Calculated properties

PET-OMat-S (machine-learned potential) predicts that intermetallic TaPd₁₁Sn₄ [No. 40] (large pair separation) has an interaction energy of the pair (negative for attraction) of -0.038 eV.
SevenNet-0+D3(BJ) (machine-learned potential) gives Ba₃SiS₄O [No. 160] a highest zone-centre vibration of the computed cell of 862.3 cm⁻¹ and an energy of mixing from Ba3SiO5 and Ba3SiS5 in the P-43m structure of -31.50 meV/atom.